{"formula": "AgGa5S8", "sg": "P-42m", "case": "at 600 K", "xc": "DFT (r2SCAN)", "a-axis phonon thermal conductivity κph [W/m·K]": 2.3, "κph ∥ b [W/m·K]": 2.3, "κL,c [W/m·K]": 0.66}
{"formula": "MgZn7O8", "sg": "Cm", "case": "at 600 K", "xc": "DFT (r2SCAN)", "κL [W/m·K]": 12, "isotopically pure lattice thermal conductivity [W/m·K]": 12, "κ_lat (grain size 100 nm) [W/m·K]": 7.0, "lattice component of thermal diffusivity [mm²/s]": 3.5, "isochoric volumetric heat capacity [MJ/(m³ K)]": 3.29, "anharmonic phonon line width in % of frequency (heat-capacity-weighted average)": 2.2}
{"formula": "CoFeGe2O6", "sg": "C2/c, #15", "case": "at 300 K", "xc": "r2SCAN+U", "κL [W/m·K]": 8.1, "isotopically pure lattice thermal conductivity [W/m·K]": 8.1, "κ_lat (grain size 100 nm) [W/m·K]": 5.1, "lattice component of thermal diffusivity [mm²/s]": 2.9, "isochoric volumetric heat capacity [MJ/(m³ K)]": 2.75, "anharmonic phonon line width in % of frequency (heat-capacity-weighted average)": 1.6}
{"formula": "La3YSc4O12", "sg": "Pm, #6", "case": "at 300 K", "xc": "DFT (r2SCAN)", "a-axis phonon thermal conductivity κph [W/m·K]": 4.2, "κph ∥ b [W/m·K]": 4.0, "κL,c [W/m·K]": 3.5}
{"formula": "ZnPdScO4", "sg": "C2/c", "case": "at 600 K", "xc": "DFT (r2SCAN)", "κL [W/m·K]": 9.1, "isotopically pure lattice thermal conductivity [W/m·K]": 9.1, "κ_lat (grain size 100 nm) [W/m·K]": 5.4, "lattice component of thermal diffusivity [mm²/s]": 2.7, "isochoric volumetric heat capacity [MJ/(m³ K)]": 3.32, "anharmonic phonon line width in % of frequency (heat-capacity-weighted average)": 3.0}
{"formula": "Ge(PO4)F", "sg": "Pnma, #62", "case": "at 600 K", "xc": "DFT (r2SCAN)", "a-axis phonon thermal conductivity κph [W/m·K]": 4.4, "κph ∥ b [W/m·K]": 5.8, "κL,c [W/m·K]": 2.8}
{"formula": "CaNi2O4", "sg": "P2/c, #13", "case": "at 300 K", "xc": "r2SCAN+U", "a-axis phonon thermal conductivity κph [W/m·K]": 6.9, "κph ∥ b [W/m·K]": 9.7, "κL,c [W/m·K]": 6.3}
{"formula": "Mg3MnO2(BO3)2", "sg": "C2/m, #12", "case": "at 300 K", "xc": "r2SCAN+U", "a-axis phonon thermal conductivity κph [W/m·K]": 13, "κph ∥ b [W/m·K]": 32, "κL,c [W/m·K]": 22}